First-principles data

[r2SCAN on r2SCAN+rVV10 geometries] amorphous InGaZnO4 with 6.9 OH per nm², C atom (bonded to 3 H and Al; C-Al 2.00 Å; one of 2 alike) of intact adsorbed AlMe3, coverage 0.86 per nm² (remark: one small patch, and a learned potential made the glass; the surface is metastable, as it has a lower form; at best metastable, as a reacted form is lower): initial-state Bader charge of C (no core hole) = -0.66 e, QTAIM charge of C in the presence of the core hole, including the hole's charge = -1.31 e, extra electrons in the adsorbate's Bader volumes with the core hole relative to the ground state (overestimate of charge transfer) = 0.10
[r2SCAN on r2SCAN+rVV10 geometries] Ir(111)-(2×2) with 0.25 ML of O in fcc sites, C atom (in CH3; bonded to 3 H, and to Ir of the surface) of reacted ZnMe2 (split into CH3Zn (on Ir) and CH3 (on Ir)), adsorbate coverage of 0.98 per nm² (remark: other products may be lower): initial-state Bader charge of C (no core hole) = -0.18 e, QTAIM charge of C in the presence of the core hole, including the hole's charge = -1.10 e, extra electrons in the adsorbate's Bader volumes with the core hole relative to the ground state (overestimate of charge transfer) = 0.72
[r2SCAN on r2SCAN+rVV10 geometries] bare (110) face of InP, C atom (in C2H6Ga; bonded to 3 H and Ga; one of 2 alike) of reacted GaMe3 (split into C2H6Ga (on P) and CH3 (on In)), adsorbate coverage of 0.68 per nm² (remark: other products may be lower): initial-state Bader charge of C (no core hole) = -0.43 e, QTAIM charge of C in the presence of the core hole, including the hole's charge = -1.24 e, extra electrons in the adsorbate's Bader volumes with the core hole relative to the ground state (overestimate of charge transfer) = 0.27
[r2SCAN on r2SCAN+rVV10 geometries] gaseous tris(N,N'-diisopropylformamidinato)indium (In(iPr-fmd)3), C atom (bonded to H and 2 N; one of 3 alike), isolated, in vacuum: initial-state Bader charge of C (no core hole) = 1.24 e, QTAIM charge of C in the presence of the core hole, including the hole's charge = -0.18 e
[r2SCAN on r2SCAN+rVV10 geometries] adsorbate-free W(110), C atom (bonded to H and 2 C, and to W of the surface; one of 3 alike) of intact adsorbed aniline, adsorbate coverage of 0.88 per nm²: initial-state Bader charge of C (no core hole) = -0.23 e, QTAIM charge of C in the presence of the core hole, including the hole's charge = -1.22 e, extra electrons in the adsorbate's Bader volumes with the core hole relative to the ground state (overestimate of charge transfer) = 0.85, spread of initial-state C 1s binding-energy shifts over like sites (maximum minus minimum) = 0.32 eV
[r2SCAN on r2SCAN+rVV10 geometries] bare (110) face of RuAl, C atom (bonded to 3 H and C; 4.0 Å above the adsorbate-free surface's top heavy atom) of intact adsorbed Si(OEt)4, adsorbate coverage of 1.00 per nm² (remark: at best metastable, as a reacted form is lower; the hole is probably overscreened in this small cell; a charge-transfer final state, so the main line may lie higher): QTAIM charge of C in the presence of the core hole, including the hole's charge = -1.09 e, extra electrons in the adsorbate's Bader volumes with the core hole relative to the ground state (overestimate of charge transfer) = 0.49
[r2SCAN on r2SCAN+rVV10 geometries] amorphous SiO2 bearing 4.1 OH groups per square nanometer, C atom (in C4H8O; bonded to 2 H and 2 C; C-C 1.52 Å) of reacted butanal (inserted into a surface Si-O bond), adsorbate coverage of 0.69 per nm² (remark: one small patch, and a learned potential made the glass; the surface is metastable, as it has a lower form; other products may be lower): initial-state Bader charge of C (no core hole) = 0.07 e, QTAIM charge of C in the presence of the core hole, including the hole's charge = -1.06 e, extra electrons in the adsorbate's Bader volumes with the core hole relative to the ground state (overestimate of charge transfer) = 0.11
[r2SCAN on r2SCAN+rVV10 geometries] gaseous diisopropylzinc (Zn(iPr)2), C atom (bonded to 3 H and C; one of 4 alike), isolated, in vacuum: initial-state Bader charge of C (no core hole) = 0.02 e, QTAIM charge of C in the presence of the core hole, including the hole's charge = -1.06 e
[r2SCAN on r2SCAN+rVV10 geometries] F-terminated m-HfO2(-111) (18.3 F nm⁻²), C atom (bonded to 2 H, C and S) of intact adsorbed EtSH, adsorbate coverage of 0.76 per nm² (remark: the surface is metastable, as it has a lower form; a bond of the surface opens): initial-state Bader charge of C (no core hole) = -0.09 e, QTAIM charge of C in the presence of the core hole, including the hole's charge = -1.07 e, extra electrons in the adsorbate's Bader volumes with the core hole relative to the ground state (overestimate of charge transfer) = 0.12
[r2SCAN on r2SCAN+rVV10 geometries] pristine α-Al2O3(0001), C atom (in C2H5; bonded to 2 H and C, and to Al of the surface) of reacted GaEt3 (split into C4H10Ga (on Al and O) and C2H5 (on Al)), adsorbate coverage of 0.73 per nm² (remark: other products may be lower): initial-state Bader charge of C (no core hole) = -0.56 e, QTAIM charge of C in the presence of the core hole, including the hole's charge = -1.27 e, extra electrons in the adsorbate's Bader volumes with the core hole relative to the ground state (overestimate of charge transfer) = 0.17
[r2SCAN on r2SCAN+rVV10 geometries] adsorbate-free Mo(110), C atom (bonded to 3 H and Si, and to Mo of the surface; one of 2 alike) of intact adsorbed SiMe3(NHSiMe3), adsorbate coverage of 0.89 per nm²: initial-state Bader charge of C (no core hole) = -0.79 e, QTAIM charge of C in the presence of the core hole, including the hole's charge = -1.49 e, extra electrons in the adsorbate's Bader volumes with the core hole relative to the ground state (overestimate of charge transfer) = 0.48
[r2SCAN on r2SCAN+rVV10 geometries] Ru(0001), with a full layer of H in fcc hollows, C atom (in C4H9O; bonded to 3 H and C) of reacted butanal (turned into C4H9O (with H from the slab, on Ru)), coverage 0.99 per nm² (remark: other products may be lower; the hole is probably overscreened in this small cell): QTAIM charge of C in the presence of the core hole, including the hole's charge = -1.10 e, extra electrons in the adsorbate's Bader volumes with the core hole relative to the ground state (overestimate of charge transfer) = 0.24
[r2SCAN on r2SCAN+rVV10 geometries] clean (100) facet of the cubic polymorph of TaN (distorted structure), C atom (bonded to H and 2 C, and to Ta of the surface) of intact adsorbed hexafluoroacetylacetone (enol), adsorbate coverage of 0.65 per nm² (remark: the thin slab distorts; the surface is metastable, as it has a lower form): initial-state Bader charge of C (no core hole) = -0.04 e, QTAIM charge of C in the presence of the core hole, including the hole's charge = -1.27 e, extra electrons in the adsorbate's Bader volumes with the core hole relative to the ground state (overestimate of charge transfer) = 0.80
[r2SCAN on r2SCAN+rVV10 geometries] (2×1)-reconstructed Si0.5Ge0.5(100) with each dimer atom capped by a single H, C atom (in C5H3F6O2; bonded to 2 C and O) of reacted hexafluoroacetylacetone (enol) (turned into C5H3F6O2 (with H from the slab, on Si)), adsorbate coverage of 0.82 per nm² (remark: one random arrangement of the alloy; other products may be lower): initial-state Bader charge of C (no core hole) = 0.71 e, QTAIM charge of C in the presence of the core hole, including the hole's charge = -0.53 e, extra electrons in the adsorbate's Bader volumes with the core hole relative to the ground state (overestimate of charge transfer) = 0.11
[r2SCAN on r2SCAN+rVV10 geometries] gaseous (tert-butylimido)tris(diethylamido)niobium (Nb(NtBu)(NEt2)3), C atom (bonded to 2 H, N and C; one of 6 alike), isolated, in vacuum: initial-state Bader charge of C (no core hole) = 0.45 e, QTAIM charge of C in the presence of the core hole, including the hole's charge = -0.71 e, spread of initial-state C 1s binding-energy shifts over like sites (maximum minus minimum) = 0.48 eV
[r2SCAN on r2SCAN+rVV10 geometries] AlN(10-10) surface with every topmost Al capped by one NH2 and every topmost N by one H, C atom (in C4H10Al; bonded to 3 H and C; one of 2 alike) of the adsorbed product of the step N-H* + AlEt3 → N-AlEt2* + C2H6, adsorbate coverage of 1.08 per nm² (remark: the product may have lower forms): initial-state Bader charge of C (no core hole) = 0.00 e, QTAIM charge of C in the presence of the core hole, including the hole's charge = -1.08 e, extra electrons in the adsorbate's Bader volumes with the core hole relative to the ground state (overestimate of charge transfer) = 0.12
[r2SCAN on r2SCAN+rVV10 geometries] bare Si(100), with buckled dimers (p(2×2)), C atom (in C2H5S; bonded to 3 H and C) of reacted EtSH (split into C2H5S (on Si) and H (on Si)), coverage 0.85 per nm² (remark: other products may be lower): initial-state Bader charge of C (no core hole) = 0.03 e, QTAIM charge of C in the presence of the core hole, including the hole's charge = -1.07 e, extra electrons in the adsorbate's Bader volumes with the core hole relative to the ground state (overestimate of charge transfer) = 0.18
[r2SCAN on r2SCAN+rVV10 geometries] gaseous toluene, C atom (bonded to 3 C), isolated, in vacuum: initial-state Bader charge of C (no core hole) = -0.08 e, QTAIM charge of C in the presence of the core hole, including the hole's charge = -1.22 e
[r2SCAN on r2SCAN+rVV10 geometries] gaseous pivalic acid (tBuCOOH), C atom (bonded to 4 C), isolated, in vacuum: initial-state Bader charge of C (no core hole) = 0.10 e, QTAIM charge of C in the presence of the core hole, including the hole's charge = -1.02 e
[DFT (r2SCAN)] hexagonal SiC (P63mc), C substituting for Si at the (0001) single Shockley-type stacking fault, (4,2) in Zhdanov notation,, polytype 6H, Zhdanov numbers along the outward normal of the Si face, net charge 0: carbon Bader net charge at the nearest site to the fault plane = 0.08 e, d_min(C–X) at the site nearest the fault plane, X = any neighboring atom = 1.68 Å, QTAIM charge of C at a site remote from the fault = 0.09 e, C nearest-neighbour distance far from the fault plane = 1.676 Å, relaxation volume far from the fault = -9.7 Å^3
[r2SCAN on r2SCAN+rVV10 geometries] NH2/NH-terminated β-Si3N4(0001) with 6.0 NH2 nm⁻² and 6.0 NH nm⁻², C atom (in C2H7GaN; bonded to 3 H and C) of the adsorbed product of the step N-GaEt2* + NH3 → N-GaEt(NH2)* + C2H6 (earlier: GaEt3 binds at N-H and loses Et as C2H6), adsorbate coverage of 0.67 per nm² (remark: the product may have lower forms): initial-state Bader charge of C (no core hole) = 0.04 e, QTAIM charge of C in the presence of the core hole, including the hole's charge = -1.10 e, extra electrons in the adsorbate's Bader volumes with the core hole relative to the ground state (overestimate of charge transfer) = 0.14
[r2SCAN on r2SCAN+rVV10 geometries] adsorbate-free Cu(111), C atom (in CCl2; bonded to 2 Cl) of reacted CCl4 (split into CCl2 (on Cu) and 2 × Cl (on Cu)), adsorbate coverage of 1.14 per nm² (remark: other products may be lower): initial-state Bader charge of C (no core hole) = 0.24 e, QTAIM charge of C in the presence of the core hole, including the hole's charge = -0.37 e, extra electrons in the adsorbate's Bader volumes with the core hole relative to the ground state (overestimate of charge transfer) = 1.19
[r2SCAN on r2SCAN+rVV10 geometries] bare (100) face of TiN, C atom (in C8H10O2Ru; bonded to 3 C and Ru; one of 2 alike) of the adsorbed product of the step Ru(dmbd)(CO)3 → Ru(dmbd)(CO)2* + CO* (dmbd = 2,3-dimethylbutadiene), adsorbate coverage of 0.86 per nm² (remark: the product may have lower forms; a charge-transfer final state, so the main line may lie higher): QTAIM charge of C in the presence of the core hole, including the hole's charge = -1.21 e, extra electrons in the adsorbate's Bader volumes with the core hole relative to the ground state (overestimate of charge transfer) = 0.67
[r2SCAN on r2SCAN+rVV10 geometries] clean CoSi2(111) surface with Si–Co–Si trilayer termination, C atom (in C8H21N2Si; bonded to 3 H and C; one of 4 alike) of reacted SiH2(NEt2)2 (split into C8H21N2Si (on Co and Si) and H (on Co)), adsorbate coverage of 0.91 per nm² (remark: other products may be lower): initial-state Bader charge of C (no core hole) = 0.00 e, spread of initial-state C 1s binding-energy shifts over like sites (maximum minus minimum) = 0.33 eV
[DFT (r2SCAN)] rutile SnO2, carbon-on-oxygen substitution (CO), charge +4, atom: C with 3 O at 1.43 to 1.45 Å and 1 Sn at 2.35 Å, part of the defect (remark: metastable, as the same atoms form a lower defect; a lower, rearranged state exists): ground-state partial charge on carbon from Bader analysis = 1.14 e
[r2SCAN on r2SCAN+rVV10 geometries] bare (010) surface of NiSi (space group Pnma, b < a and b < c), C atom (bonded to 3 H and C) of intact adsorbed acetic acid, adsorbate coverage of 0.89 per nm² (remark: the thin slab distorts; the surface is metastable, as it has a lower form; at best metastable, as a reacted form is lower): initial-state Bader charge of C (no core hole) = 0.13 e, QTAIM charge of C in the presence of the core hole, including the hole's charge = -1.09 e, extra electrons in the adsorbate's Bader volumes with the core hole relative to the ground state (overestimate of charge transfer) = 0.37
[DFT (r2SCAN)] monoclinic HfO2(001) between TaC(001) electrodes, C atom (bonded to 6 Ta at 2.21 to 2.27 Å; 4.4 Å into the electrode from the electrode's outer plane) in a stack (remark: one small model of the interface): ground-state atoms-in-molecules (AIM) charge on C = -1.99 e